First-principles data

[PBEsol] PbGe4 (space group R-3m): theoretical energy gap = 0.00 eV
[HSE06] Ac2O3 (space group P-3m1), -2% biaxial strain in the (0001) plane: theoretical minimum direct band gap = 5.326 eV, hole effective mass (harmonic mean over directions) = 1.090 mₑ, total energy per atom referenced to zero strain = 10.60 meV per atom, direction-averaged in-plane stress σ_ip (positive for tension) = -4.787 GPa
[PBEsol] alpha-nickel molybdate, +1.6% biaxial strain in the (001) plane: magnetic moment per atom = 0.33 μB/atom
[vdW-DF2] palladium(II) selenide (space group Fm-3m): theoretical energy gap = 0.00 eV; vs measured: PdSe (P42/m): band gap = 0.2 eV (thermal gap)
[PBEsol] Rb3AlF6 (space group I4/mmm): m_e* = 0.51 mₑ
[PBEsol] Ni2Cu2InSn (space group P-6m2) (remark: without LO-TO splitting): highest Γ-point phonon frequency = 234 1/cm
[r2SCAN+D3(BJ)] ordered Mg0.25Cd0.25Hg0.5Te (space group Pmm2): mean atomic volume = 34.4 Å3/atom
[rSCAN] SrBiFeNbO6 (space group R3), -2.25% biaxial strain in the (0001) plane, other dimensions held: maximum spin magnetic moment on a single atom = 3.634 μB